* amorphous indium gallium oxide (In:Ga = 1:2 in atomic ratio) with interstitial oxygen, peroxide-type site, coordination in charge state 0: O_a (Ga 1.95 Å, In 2.18 Å), O_b (In 2.14 Å, In 2.15 Å), Fermi level: CBM, reference: ½O2: DD-PBE0 (remark: a learned potential made the glass; not checked against measurements, and a related check on crystals missed; a single hole may be bound too weakly; one site in one model; includes a lasting rearrangement of the glass) E_form, charge state -1 -0.15 eV
* otherwise H-saturated Ge(001)(2×1), reaction Ga(CH3)3(g) → Ga(CH3)2* + CH3* (dissociative adsorption) at the two atoms of one dimer (bare Ge and bare Ge), slab model with a 2.56 nm² lateral cell: r2SCAN+rVV10 ZPE contribution to the adsorption energy of the precursor state before reaction 0.04 eV, ZPE correction to the reaction energy, separated reactants → product 0.07 eV
* gas-phase dissociation SiH2(NMe2)⁻ → SiH2⁻ + NMe2: ωB97M-V//ωB97X-D3(BJ) (remark: not checked against measurements) fragmentation energy at 0 K 3.05 eV
* N on O's site in amorphous InGaZnO4 of low density (5.24 g/cm³), at an O site originally bonded to Ga at 1.80 Å, Ga at 1.87 Å, Zn at 1.95 Å: HSE06 (relaxed in HSE06) (remark: a learned potential made the glass; not checked against measurements, and a related check on crystals missed; the RPA puts such levels lower in energy; one site in one model) (1+/1−) charge transition level below the CBM 1.04 eV
* zinc blende AlN with Ca on 16.7% of the cation sites and Hf on 16.7% of the cation sites, stress-free, one quasi-random Al32Ca8Hf8N48 cell: DFT-r2SCAN (remark: not checked against measurements) energy relative to the wurtzite-type (B4) structure 73.8 meV per formula unit
* diamond cubic Si (Fd-3m), Al on Si's site next to S on Si's site, charge 0, spin 1/2, about Cs symmetry, nucleus: Si with 1 S at 2.30 Å and 3 Si at 2.34 to 2.38 Å, 4.16 Å from the atom with the most spin, mean of 2 alike: PBEsol on HSE06 geometries site spin magnetisation (Voronoi-cell integration) 0.046 electrons
* amorphous SiO2 with 4.1 OH per 100 Å² of surface, HfCl4 adsorbed on a full inhibitor layer of 2,2,6,6-tetramethyl-3,5-heptanedione (enol) (bound by Hthd + OH* → C11H19O2* + H2O; 1.4 per nm²), less one molecule per cell,, 1.45 nm² of surface per supercell: transition-state theory on optB88-vdW//r2SCAN+rVV10 (remark: not checked against measurements; one patch of a glass that a learned potential made; the slab has a lower form; with estimated vibrations) Arrhenius desorption activation energy of the intact molecule at 250 °C 1.48 eV, lg(k_des/s⁻¹), molecular desorption, T = 150 °C 0.0, lg(k_des/s⁻¹), molecular desorption, T = 250 °C 3.4, lg(k_des/s⁻¹), molecular desorption, T = 350 °C 5.7
* wurtzite GaN doped with 33.3% In on the cation sites, (0001)-oriented film at +3% biaxial strain, single Ga32In16N48 special quasirandom structure, monodomain: DFT-PBEsol (remark: not checked against measurements) stiffness matrix element C11 247 GPa, stiffness matrix element C12 83 GPa, stiffness matrix element C13 83 GPa, stiffness matrix element C33 259 GPa, stiffness matrix element C44 77 GPa
* bond scission of adsorbed BHI2 that gives BI2* and H* on copper (111): optB88-vdW//rev-vdW-DF2 (remark: the same calculation in rev-vdW-DF2 missed its lab check; only an estimate, as no saddle converged) barrier height from the adsorbed reactant to the transition state 0.08 eV, TS energy vs. gas-phase reactant -0.60 eV
* Ti(0001)-supported Cu4 cluster, adsorbed without reacting with the surface: r2SCAN+rVV10 (remark: this method missed its lab check; the slab's magnetism may be an artefact) energy of the heaped or upright form less the flat-lying form 1.22 eV
* Mo(110)/BCC Ta(110) coincidence interface doped with H, 0.63 nm² of interface per solute atom, supercell with 9:8 surface cells, rotation angle 19.5°, in-plane strains in Ta of 1.1% and 1.1%: DFT-PBEsol (remark: the same calculation in r2SCAN missed its lab check; an idealized interface, with no sites tried inside the Ta; an atom of the conductor has entered the other material) Rice-Wang strengthening energy per solute atom (positive = strengthening, negative = embrittling), solute remaining on the Mo surface -0.67 eV
* the gas-phase ion-pair formation e⁻ + ReO2H → Re(O)H⁺ + O⁻ + e⁻: PBE0-D3(BJ)//ωB97X-D3(BJ) (remark: not checked against measurements; a ground state's spin is unsure) thermochemical threshold at 0 K 13.95 eV